Q: What does PBEsol give for the asymmetric (2 -3 5)/(-1 0 -1) boundary between MnP-type NiSi grains misoriented by 104° with oxygen in interstitial boundary sites (site at rank 2 of 156 in descending stability according to a machine-learned interatomic potential, solute atoms per area 0.79 nm⁻²) (remark: not checked against measurements; may depend on the cell's size)?
A: The segregation energy (segregated site minus most favorable site in bulk NiSi) is -2.45 eV.